Simulation summary

Compound  Symmetry  System  experiment  Method  Remark  Result
wurtzite cadmium sulfide  -  Pt interstitial (Pt_i)  -  DFT-HSE06  a lower state may be missing; spin-orbit coupling matters here, and is left out; less sure for a partly filled d or f shell; a charge may not be stable; this method missed its lab check  transition level above valence band (+2/+1) 0.65 eV; transition level below conduction band (+2/+1) 1.58 eV; transition level above valence band (+1/0) 0.85 eV; transition level below conduction band (+1/0) 1.38 eV
wurtzite gallium nitride  -  Ca–vacancy defect pair (Ca_Ga–V_N), in its lowest form at each charge  -  DD-r2SCAN  not checked against measurements  transition level above valence band (+1/0) 1.09 eV; pressure coefficient of the transition level's height above the valence band (+1/0) -27 meV/GPa; pressure coefficient of the transition level's depth below the conduction band (+1/0) 64 meV/GPa
monoclinic zirconia  -  Nb–vacancy defect pair (Nb_Zr–V_O), in its lowest form at each charge  -  DFT-r2SCAN  its two charges lie on unlike sites or axes; not checked against measurements  transition level above valence band (+1/0) 3.25 eV; pressure coefficient of the transition level's height above the valence band (+1/0) 15 meV/GPa; pressure coefficient of the transition level's depth below the conduction band (+1/0) -14 meV/GPa
diamond (carbon)  -  Pt on a lattice site (Pt_C), net spin 1 μB at charge +1 and 0 μB at charge 0  -  DFT-r2SCAN  the spin is unsure; this method missed its lab check  transition level above valence band (+1/0) 2.08 eV; transition level below conduction band (+1/0) 2.28 eV
β-gallium oxide  C2/m, #12  C–Ca defect pair (C_O–Ca_Ga), in its lowest form at each charge  -  DFT-r2SCAN  the pair may not be bound; its two charges lie on unlike sites or axes; not checked against measurements  transition level above valence band (0/-2) 2.74 eV; pressure coefficient of the transition level's height above the valence band (0/-2) 26 meV/GPa; pressure coefficient of the transition level's depth below the conduction band (0/-2) 19 meV/GPa
zinc-blende gallium phosphide  F-43m, #216  Bi atom occupying a P lattice site (Bi_P)  GaP (F-43m): defect level above the valence band 0.05 eV (for Bi, isoelectronic donor, Bi on P site)  DD-RSH-CAM  spin-orbit coupling matters here, and is left out  transition level above valence band (+1/0) 0.24 eV; transition level below conduction band (+1/0) 2.07 eV
tetragonal germanium dioxide  -  Al–Ga defect pair (Al_Ge–Ga_Ge), in its lowest form at each charge  -  DD-r2SCAN  not checked against measurements  transition level above valence band (0/-1) 0.88 eV; pressure coefficient of the transition level's height above the valence band (0/-1) -6 meV/GPa; pressure coefficient of the transition level's depth below the conduction band (0/-1) 58 meV/GPa
zeta-niobium pentoxide  -  Cr atom occupying a Nb lattice site (Cr_Nb)  -  DD-RSH-CAM  less sure for a partly filled d or f shell; this method missed its lab check  transition level above valence band (+1/0) 1.55 eV; transition level below conduction band (+1/0) 3.27 eV; transition level above valence band (0/-1) 1.84 eV; transition level below conduction band (0/-1) 2.98 eV
sphalerite-type cadmium telluride  -  Si interstitial (Si_i)  -  DD-RSH-CAM  a lower state may be missing; spin-orbit coupling matters here, and is left out; this method missed its lab check  transition level above valence band (+2/0) 1.35 eV; transition level below conduction band (+2/0) 0.61 eV
BN  F-43m  interstitial B, net spin 1 μB at charge +2 and 0 μB at charge +1  -  DFT-r2SCAN  one charge is never the lowest (negative U); this method missed its lab check  transition level above valence band (+2/+1) 0.73 eV; transition level below conduction band (+2/+1) 4.27 eV
InAl3P4  P-43m, #215  Pd atom occupying an Al lattice site (Pd_Al), an ordered alloy  -  r2SCAN with HSE06 band edges  less sure for a partly filled d or f shell; a charge may not be stable; the host's gap may be too narrow  transition level above valence band (+2/+1) 0.01 eV; transition level below conduction band (+2/+1) 2.39 eV
polar orthorhombic hafnium oxide  Pca21, #29  C atom occupying an O lattice site (C_O), on the O site with 4 Hf neighbours at a mean 2.18 Å, net spin 1 μB at charge -1 and 0 μB at charge -2  -  DFT-HSE06  -  transition level above valence band (-1/-2) 3.10 eV; transition level below conduction band (-1/-2) 2.99 eV
α-quartz silica  P3221, #154  Al–vacancy defect pair (Al_Si–V_O), net spin 0 μB at charge +1 and 1 μB at charge 0, in a metastable form at charge 0  -  DFT-HSE06  one charge is never the lowest (negative U)  transition level above valence band (+1/0) 5.78 eV; transition level below conduction band (+1/0) 2.04 eV
interstitial Ge atom in a-SiO2 with an OH:Si ratio of 1:6  -  mean over cells' lowest sites  -  DD-PBE0 on r2SCAN geometries  not checked against measurements; the glass is a bond-switching model  transition level above valence band (+2/0) 5.00 eV
stibnite Sb2S3  Pnma  interstitial N  -  r2SCAN+rVV10 with HSE06 band edges  a lower state may be missing; a charge may not be stable  transition level above valence band (+4/+3) 0.42 eV; transition level below conduction band (+4/+3) 1.40 eV
4H-silicon carbide  P63mc, #186  Ru interstitial (Ru_i), net spin 0 μB at charge +2 and 1 μB at charge +1  -  DD-r2SCAN  -  transition level above valence band (+2/+1) 2.20 eV; transition level below conduction band (+2/+1) 1.30 eV